{"formula": "cobalt copper telluride (Co3CuTe4)", "sg": "P2/m", "xc": "GGA-PBE", "ρ_calc [g/cm^3]": 8.421, "average nearest-neighbour interatomic distance [Å]": 2.611, "unit cell dimension a [Å]": 5.323, "b [Å]": 3.988, "c-axis lattice parameter [Å]": 6.974, "β (conventional cell) [°]": 90.71}
{"formula": "calcium lead copper oxide (CaPbCuO3)", "sg": "Imm2", "case": "at 2.5 gigapascals", "xc": "GGA-PBE", "density of states within about 0.2 eV of the Fermi energy [states/eV per atom]": 0.143}
{"formula": "titanium manganese oxide (TiMnO4)", "sg": "Cmmm", "xc": "GGA-PBE", "heat of formation [eV/atom]": -2.4}
{"formula": "strontium hafnium oxide (SrHfO3)", "sg": "P4/mbm", "case": "uniaxially strained by -1.5% along [110]", "xc": "r²SCAN", "volume [Å³ per atom]": 13}